Calculated properties

Calculations on substitutional Cr in hexagonal rhenium [P6₃/mmc, #194] with PBEsol on r²SCAN geometries yield a μ(Cr) of 0 μ_B.

With DFT (r2SCAN), we obtain for a Cr substitutional on Ti in tetragonal dititanium nitride [P4₂/mnm, #136] a μ(Cr) of 2.19 μ_B, a trace of the relaxation volume tensor of -2.7 Å^3 and a minimum Cr-N distance of 2.01 Å.

Calculations on vacancy-assisted Cr migration in hexagonal hafnium diboride [P6/mmm, #191] (occupying the Hf lattice site, associated with a missing Hf atom) with RPBE on r²SCAN geometries yield a local magnetic moment on Cr in the most stable configuration of 1.67 μ_B.

Calculations on Cr at an interstitial site in hexagonal titanium [P6₃/mmc, #194] with DFT (r2SCAN) yield a μ(Cr) of 0 μ_B, a trace of the relaxation volume tensor of 13.6 Å^3 and a minimum Cr-Ti distance of 1.93 Å.